DFT results

## amorphous oxide of In and Ga in the atomic ratio 2:1, In atom (bonded to 6 O; to 5 O without the defect; 2.37 Å from the defect) at interstitial H (charge -1; as a hydroxyl; nearest metals In at 2.4 Å, In at 2.5 Å, In at 2.6 Å, Ga at 2.8 Å and In at 3.1 Å)
LAK on r²SCAN geometries results
remark: such values missed their lab check, which had only other elements; a learned potential made the glass; the structure isn't a minimum in HSE06; it may ionize in a larger cell; metals trap two of the electrons, and in HSE06 such forms are almost never as stable as charge +1
¹¹⁵In NQCC (C_Q): 182 MHz

## ZnO (zinc oxide), Au atom occupying a Zn lattice site, charge 0, spin 1/2, about Cs symmetry, nucleus: Zn with 4 O at 1.95 to 2.02 Å, 2.97 Å from the atom with the most spin, mean of 2 alike
DD-PBE0 on HSE06 geometries results
remark: the isotropic part lacks core polarization
a_iso(⁶⁷Zn): -7.09 MHz
Zn-67 anisotropic HFCC A_dip (A∥ = A_iso + 2A_dip): -0.61 MHz

## reaction Co(acac)2(g) + 2/3 Si3H8(g) → CoSi2(s) + 3 C2H2(g) + 4 CO(g) + 20/3 H2(g), acac: acetylacetonate
rev-vdW-DF2 results
remark: this method missed its lab check, putting depositions too far uphill
reaction energy (electronic): 11.23 eV
free energy of reaction, ΔG_r, at 200 °C and a partial pressure of 1 bar for each gas: 1.83 eV
free energy of reaction, ΔG_r, at 300 °C and a partial pressure of 1 bar for each gas: 0.18 eV
free energy of reaction, ΔG_r, at 400 °C and a partial pressure of 1 bar for each gas: -1.47 eV

## clean (0001) facet of Ru, RuO4 adsorbed on a full inhibitor layer of bis(dimethylamino)dimethylsilane (bound by SiMe2(NMe2)2 → SiC6H17N2* + ½ H2; 1.9 per nm²), less one molecule per cell,, 1.57 nm² surface unit cell, gas-phase pressure of 10 Pa
transition-state theory on r²SCAN+rVV10 results
remark: not checked against measurements; with estimated vibrations
base-10 logarithm of the equilibrium fractional coverage of the intact adsorbate at 250 °C, without reactions: 0.0

## excess Be atom in non-crystalline SiO2, charge +1, Fermi level at the gap centre, ⟨lowest-energy site⟩ averaged over the simulation cells
r²SCAN+rVV10 on r²SCAN geometries results
remark: not checked against measurements; a learned potential made the glass; charge or spin leaves the guest in some cells
insertion energy relative to bulk Be: 1.20 eV
E_sol vs. isolated Be atom: -2.68 eV

## excess Ge atom in non-crystalline W2N, seeded in the largest open-volume sites and relaxed, site-averaged
DFT-r2SCAN results
remark: a learned potential made the glass
net atomic charge of Ge from Bader analysis, saddle point of the easiest hop: -0.03 e
Bader volume of Ge at the saddle point of the lowest-barrier hop: 15.8 Å3
magnetic moment of Ge at the easiest hop's saddle: 0.0 μB
distance between Ge and the closest neighboring atom at the saddle point of the lowest-barrier jump: 2.30 Å

## reaction MoCp(CO)2(NO)* → MoCp(CO)2* + NO* on Mo(110) precovered with 11.4 H per nm², supercell area of 1.75 nm²
optB88-vdW//rev-vdW-DF2 results
remark: the same calculation in rev-vdW-DF2 missed its lab check on clean surfaces' barriers; only an estimate, as no saddle converged
saddle-point energy with respect to the gaseous reactant: -4.49 eV
ΔE_TS relative to the clean surface (gas-phase reference for both): 0.94 eV

## an isolated pair of neutral Mg and Ti atoms, lowest electronic state found, spin-unrestricted
scalar-relativistic r²SCAN results
net number of unpaired spins at a separation of 0.15 Å: 2
net number of unpaired spins at a separation of 0.2 Å: 2
net number of unpaired spins at a separation of 0.25 Å: 2
net number of unpaired spins at a separation of 0.3 Å: 2
net number of unpaired spins at a separation of 0.35 Å: 2
net number of unpaired spins at a separation of 0.4 Å: 0.00

## aqueous [Pt(OH)(H2O)3]⁺, square planar, singlet
B3LYP-D4/C-PCM with 12 explicit outer waters results
average Pt–O(hydroxide) bond length: 2.010 Å
average platinum–water bond length: 2.057 Å
mean H-bond count with outer waters (solute as donor): 6.7
avg. no. of H-bonds accepted from outer H₂O: 3.7

## CH3F(ads) → CH3(ads) + F(ads) on the Rh(211) surface
RPBE//rev-vdW-DF2 results
transition-state energy relative to the adsorbed reactant: 1.18 eV
saddle-point energy with respect to the gaseous reactant: 1.24 eV

## the reaction CH3O* → CH3* + O* on Si/Ti-terminated Ti5Si3(0001)
harmonic transition-state theory on RPBE//rev-vdW-DF2 results
remark: its magnetic state may differ from rev-vdW-DF2's; the program warned about an electronic state
base-10 logarithm of the forward reaction rate constant in s⁻¹ at 200 °C: 3.9
base-10 logarithm of the forward reaction rate constant in s⁻¹ at 300 °C: 5.5
base-10 logarithm of the forward reaction rate constant in s⁻¹ at 400 °C: 6.7

## clean (0001) facet of Co, reaction SiMe3(NMe2) → C5H14NSi* + H* (by C-H scission; SiMe3(NMe2) = (dimethylamino)trimethylsilane), surface cell area 0.84 nm²
r²SCAN+rVV10 results
remark: this method missed its lab check on barriers
activation energy from the adsorbed state: 0.69 eV
E_TS relative to the separated reactants: -0.39 eV